{"formula": "zirconium niobium molybdenum nitride Zr2NbMo3N6", "sg": "P312", "case": "Hf incorporated on the Zr sublattice (site 1 of 2), 1 in 6", "xc": "MS0", "electronic density of states near the Fermi level (within about 0.4 eV) [states/eV per atom]": 0.374}
{"formula": "Sc4P3Te", "sg": "P6_3/mmc", "case": "S incorporated on the P sublattice (site 1 of 2), 1 in 18", "xc": "r2SCAN", "electronic density of states near the Fermi level (within about 0.4 eV) [states/eV per atom]": 0.299}